First-principles data

| Formula | System | Method | Remark | E_c − ε(+1/0) [eV] | E_c − ε(0/-1) [eV] | ε(+1/0) − E_v [eV] | ε(0/-1) − E_v [eV] |
|---|---|---|---|---|---|---|---|
| N_O defect in melt-quenched amorphous InGaZnO₄ (quench rate: 270 K/ps) | where the removed O had bonds to Ga (1.90 Å), Zn (1.98 and 2.05 Å) and In (2.19 Å) | DD-PBE0 | a learned potential made the glass; not checked against measurements, and a related check on crystals missed; a single hole may be bound too weakly; one site in one model | 1.22 | 1.24 | 2.39 | 2.37 |